{"compound": "IrAg3", "space_group": "Pm-3m, cubic", "method": "DFT (r2SCAN)", "remark": "doubtful: it includes the strain energy of another functional's geometry", "mixing energy relative to Ir and Ag in the Fm-3m structure [meV/atom]": 419.5}
{"compound": "Ir3Ag", "space_group": "Pm-3m, cubic", "method": "MACE-MPA-0 (machine-learned potential)", "mixing energy relative to Ir and Ag in the Fm-3m structure [meV/atom]": 480.6}